DFT results

HgTlCl, film with its surfaces parallel to the (100) planes, roughly 9 angstroms thick, using the ordered phase's crystallographic axes by LDA => conduction band minimum below the vacuum level 4.21 eV
InSnSe3 (P-1), (001) surface, 7.2 Å film by r²SCAN => conduction band minimum below the vacuum level 3.59 eV
SbGaSe2Te, nanosheet by GGA-PBEsol (remark: doubtful) => conduction band minimum below the vacuum level 4.84 eV
HfTi2SiC4 (11-20) (No. 156), 5.0 Å thick film by GGA-PBEsol => conduction band minimum below the vacuum level 3.52 eV
RbAmO2F2 (11-20) (No. 166), 8.5 Å thick film by HSE12s (remark: doubtful) => conduction band minimum below the vacuum level 2.42 eV
Sn2Ge3SeTe4 (R3m), (11-20) surface, 8.7 Å film by r2SCAN+rVV10 => conduction band minimum below the vacuum level 4.04 eV
double perovskite La2ZnIrO6 (0 1 0), 5.7 Å thick film by HSE12s (remark: doubtful: this k-mesh is coarse for a metal) => conduction band minimum below the vacuum level 3.61 eV
wurtzite CdSe (10-10) (No. 186), 14.9 Å thick film by vdW-DF2 => conduction band minimum below the vacuum level 4.91 eV; vs experiment: CdSe (wurtzite, P63mc): electron affinity = 4.95 eV (300 K)
KBiS2 (P-3m1), (11-20) surface, 8.1 Å film by GGA-PBEsol => conduction band minimum below the vacuum level 2.71 eV
YSc2N3 (1 0 0) (No. 59), 9.7 Å thick film by optB88-vdW => conduction band minimum below the vacuum level 2.76 eV
CuZn2P2O8 (0 0 1) (No. 2), 12.3 Å thick film by r2SCAN+D3(BJ) => conduction band minimum below the vacuum level 5.93 eV
RbSnCl3 (0 1 0) (No. 38), 19.0 Å thick film by MS0 (remark: doubtful: the cells may differ in a second way, such as a distortion that only some of them made, so their differences needn't come from the stated change) => conduction band minimum below the vacuum level 2.98 eV